cubic boron monoarsenide (F$\bar{4}$3m, cubic), boron vacancies, in the q = -3 charge state
functional: HSE06
remark: from a small supercell, whose images affect the defect strongly; a lower structure may have been missed; this charge state may not be the stable one
arsenic–vacancy separation for the 4 closest arsenic atoms: 1.96 Å